First-principles data

formula & system & method & remark & result \\
\hline
clean (111) surface of copper & reaction Ru(dmpd)2 → C14H21Ru* + H* (by C-H scission; Ru(dmpd)2 = bis(2,4-dimethylpentadienyl)ruthenium) at a full inhibitor layer of aniline (bound by aniline → C6H6N* + ½ H2; 5.4 per nm²), less one molecule per cell,, supercell area of 1.48 nm² & rev-vdW-DF2//r2SCAN+rVV10 & not checked against measurements; a product has no bond to the surface, and might desorb & reaction energy (from the separated reactants to the adsorbed products) 1.10 eV \\
amorphous SiO2 with 4.1 OH per nm² & reaction O-H* + Ir(MeCp)(chd) → O-Ir(MeCp)(chd·H)* (Ir(MeCp)(chd) = (1,3-cyclohexadiene)(methylcyclopentadienyl)iridium) at a full inhibitor layer of (dimethylamino)trimethylsilane (bound by SiMe3(NMe2) + H* → SiC3H9* + C2H7N; 2.8 per nm²), less one molecule per cell,, 1.45 nm² cell, gas at 10 Pa & transition-state theory on r2SCAN+rVV10 & not checked against measurements; one patch of a glass that a learned potential made; the slab has a lower form; with estimated vibrations & log10 of the prefactor of the reaction from the adsorbed state in s⁻¹ (250 °C) 12.7; log10 of the rate constant of the reaction from the adsorbed state in s⁻¹ (250 °C) -7.2 \\
wurtzite CoO(0001) with 5.7 bridging OH per nm² (a model of cobalt's native oxide) & reaction Ru(cymene)(chd) → C16H21Ru* + H* (by C-H scission, and then H2O leaves to the gas, taking the surface's OH with it; Ru(cymene)(chd) = (1,3-cyclohexadiene)(p-cymene)ruthenium), 1.40 nm² cell & rev-vdW-DF2//r2SCAN+rVV10 & not checked against measurements; this method nearly closes the oxide's gap & reaction energy (from the separated reactants to the adsorbed products) -0.38 eV; reaction energy (from the separated reactants to the separated products) 0.52 eV; desorption energy of the gaseous product 0.90 eV \\
bare amorphous Al2O3 & reaction Ru(EtCp)2 → Ru(EtCp)* + EtCp* (Ru(EtCp)2 = bis(ethylcyclopentadienyl)ruthenium) at a full inhibitor layer of aniline (bound by aniline → C6H6N* + H*; 2.7 per nm²), less one molecule per cell,, 1.11 nm² cell & HSE06-D3(BJ)//r2SCAN+rVV10 & not checked against measurements; an unconfirmed saddle; crowded by its periodic images; one patch of a glass that a learned potential made & activation barrier (from the adsorbed state) 4.25 eV \\
bare Mo(110) & reaction C8H17S* → C8H17* + S* at a full inhibitor layer of 1-octanethiol (bound by OctSH → C8H17S* + ½ H2; 5.9 per nm²), 1.54 nm² cell & transition-state theory on optB88-vdW//r2SCAN+rVV10 & r2SCAN+rVV10 missed its lab check on layers' densities and losses; the products may lie far above their lowest places; with estimated vibrations & log10 of the reverse rate constant in s⁻¹ (250 °C) 8.6 \\
bare Ru(0001) & reaction Ru(tmm)(CO)3 → Ru(tmm)(CO)2* + CO* (Ru(tmm)(CO)3 = tricarbonyl(trimethylenemethane)ruthenium) at a full inhibitor layer of acetone (bound by acetone → C3H5O* + ½ H2; 4.4 per nm²), 1.57 nm² cell & optB88-vdW//r2SCAN+rVV10 & not checked against measurements; the inhibitors move aside, over an unknown barrier; the top may be a constrained point on the way into the layer & transition-state energy (relative to the separated reactants) -0.33 eV; shift of the transition-state energy by the inhibitor (inhibited less uninhibited surface, each at its best site) 2.82 eV \\
clean TiN(100) & reaction MoCl5 → MoCl4* + Cl* at a full inhibitor layer of methanesulfonic acid (bound by MeSO3H → CH3SO3* + ½ H2; 5.6 per nm²), 1.78 nm² supercell, gas pressure 10 Pa & transition-state theory on optB88-vdW//r2SCAN+rVV10 & not checked against measurements; from a constrained structure, not a true saddle; the adsorbed precursor is ionized, so this holds only at about one per cell; with estimated vibrations & log10 of the rate constant of the reaction from the adsorbed state in s⁻¹ (400 °C) -22.5 \\
amorphous Si$_3$N$_4$ with 4.3 NH$_2$ and 4.3 NH per 100 Å² of surface & (cyclopentadienyl)tris(dimethylamido)hafnium adsorbed on a full inhibitor layer of octylphosphonic acid (bound by OctPO3H2 + NH2* → PC8H18O3* + NH3; 4.3 per nm²), less one molecule per cell,, supercell area of 1.16 nm² & transition-state theory on ωB97M-V//r2SCAN+rVV10 & not checked against measurements; one patch of a glass that a learned potential made; the reference layer relaxed to a lower form; the slab has a lower form; with estimated vibrations & log10 of the rate constant of molecular desorption in s⁻¹ (150 °C) 10.3; log10 of the rate constant of molecular desorption in s⁻¹ (250 °C) 12.0 \\
GaN(0001) fully covered by OH and H$_2$O in a 3:1 ratio, one per top Ga site & reaction MoCl5 → MoCl5* (in which the surface's O-H bond parts), supercell area of 1.05 nm² & rev-vdW-DF2//r2SCAN+rVV10 & r2SCAN+rVV10 missed its lab check on barriers; a lower, reacted state exists; from a constrained structure, not a true saddle; includes a surface proton's move; the polar slab has an unscreened field; the slab has a lower form & activation barrier (from the adsorbed state) 1.30 eV \\
NH$_2$/OH/NH-terminated amorphous Si$_2$N$_2$O (1.7, 3.4 and 3.4 groups/nm², respectively) & reaction N-H* + Mo(PhEt)2 → N-Mo(PhEt)(PhEt·H)* (Mo(PhEt)2 = bis(ethylbenzene)molybdenum), supercell area of 1.18 nm² & ωB97M-V//r2SCAN+rVV10 & not checked against measurements; its edge-sharing tetrahedra may be unusually reactive; one patch of a glass that a learned potential made; the slab has a lower form & reaction energy (from the separated reactants to the adsorbed products) 1.03 eV \\
clean (111) surface of rhodium & reaction Ru(tmm)(CO)3 → C7H5O3Ru* + H* (by C-H scission; Ru(tmm)(CO)3 = tricarbonyl(trimethylenemethane)ruthenium), 0.99 nm² supercell, gas pressure 10 Pa & transition-state theory on optB88-vdW//r2SCAN+rVV10 & r2SCAN+rVV10 missed its lab check on sticking probabilities; its electronic state is in doubt; other bonds change too; r2SCAN+rVV10's magnetism here may be an artefact & log10 of the net rate per site in s⁻¹, ignoring competing reactions (150 °C) 4.2; log10 of the net rate per site in s⁻¹, ignoring competing reactions (250 °C) 4.2; log10 of the net rate per site in s⁻¹, ignoring competing reactions (350 °C) 4.1; log10 of the net rate per site in s⁻¹, ignoring competing reactions (450 °C) 4.1 \\
OH-terminated monoclinic HfO$_2$($\bar{1}$11) (2.3 terminal and 2.3 bridging OH nm⁻²) & tetrakis(dimethylamido)hafnium adsorbed on a full inhibitor layer of (dimethylamino)trimethylsilane (bound by SiMe3(NMe2) + H* → SiC3H9* + C2H7N; 3.1 per nm²), 1.31 nm² supercell, gas pressure 10 Pa & transition-state theory on rev-vdW-DF2//r2SCAN+rVV10 & not checked against measurements; with estimated vibrations & log10 of the equilibrium fractional coverage by the intact molecule, ignoring reactions (250 °C) -10.5 \\
OH-terminated amorphous TiO$_2$ (4.1 OH nm⁻²) & tetrakis(dimethylamido)titanium adsorbed on a full inhibitor layer of acetylacetone (enol) (bound by Hacac + OH* → C5H7O2* + H2O; 2.0 per nm²), less one molecule per cell,, supercell area of 1.46 nm² & HSE06-D3(BJ)//r2SCAN+rVV10 & not checked against measurements; one patch of a glass that a learned potential made & molecular adsorption energy (negative if bound) -1.06 eV \\
clean (110) surface of tungsten & MoO2Cl2 adsorbed on a full inhibitor layer of aniline (bound by aniline → C6H6N* + ½ H2; 2.7 per nm²), less one molecule per cell,, supercell area of 1.48 nm² & optB88-vdW//r2SCAN+rVV10 & not checked against measurements & molecular adsorption energy (negative if bound) -5.20 eV \\
bare Pt(111) versus amorphous Si3N4 with 4.3 NH2 and 4.3 NH per nm² & initial uptake of tris(acetylacetonato)ruthenium with no inhibitor, precursor at 10 Pa & transition-state theory on rev-vdW-DF2//r2SCAN+rVV10 (no better than guessing on published processes) & this method missed its lab check on sticking probabilities; first steps on ideal surfaces, not a film's selectivity; one patch of a glass that a learned potential made; the slab has a lower form; this approach missed its lab check on selectivity; uptake on Pt(111) may be too high & log10 of the uptake rate on Pt(111) over that on Si3N4 (150 °C) 16.0; log10 of the uptake rate on Pt(111) over that on Si3N4 (250 °C) 14.3; log10 of the uptake rate on Pt(111) over that on Si3N4 (350 °C) 12.4 \\
amorphous MoO$_3$ with a surface OH density of 4.1 per nm², a proxy for native molybdenum oxide, with the product of O-H* + MoF$_6$ → O-MoF$_5$* + HF in place & reaction MoF5* + H2 → MoHF4* + HF, 1.46 nm² supercell, gas pressure 10 Pa & transition-state theory on rev-vdW-DF2//r2SCAN+rVV10 & not checked against measurements; from a constrained structure, not a true saddle; one patch of a glass that a learned potential made; the precursor's own reaction is doubtful; with estimated vibrations & Arrhenius activation energy of the reaction from the adsorbed state (250 °C) 1.54 eV; log10 of the rate constant of the reaction from the adsorbed state in s⁻¹ (250 °C) -3.4; log10 of the reaction probability per collision (250 °C) -16.0 \\